DFT results

* InAlPAs (P3m1), +3% uniaxial strain along [1-100]: HSE average electron effective mass 0.16 mₑ
* S₃Se₅W₄ (Pm): rev-vdW-DF2 directional harmonic mean hole mass ⟨1/mh*⟩⁻¹ 0.815 mₑ
* Ga3AlN3P (R3m), -1.5% biaxial strain in the (0001) plane, other dimensions held: GW (G0W0 from HSE06) theoretical VBM–CBM gap 1.27 eV
* Ba₂Ge₄NiPtRu₂ (P-4m2), (001) in-plane biaxial strain of +2.25%: HSE average DOS within approximately ±0.2 eV of the Fermi level 0.240 states/eV per atom
* N₃ScW (R3c): PET-OMat-S (machine-learned potential) (remark: doubtful: the cell is unstable against strain in DFT) bulk modulus B 192 GPa
* Al₄InIr₅ (P4/mmm): LDA theoretical VBM–CBM gap 0.00 eV
* laitakarite (Bi₄Se₃), uniaxial strain ∥ [11-20]: +2.4%: PET-MAD-S 1.6+D3(BJ) (machine-learned potential) strain energy per atom 1.850 meV/atom, applied uniaxial stress (σ > 0 for tension) 0.786 GPa
* Mn4GaC2As (P-6m2), at 3 GPa: SCAN magnetic moment per atom 1.08 Bohr magnetons per atom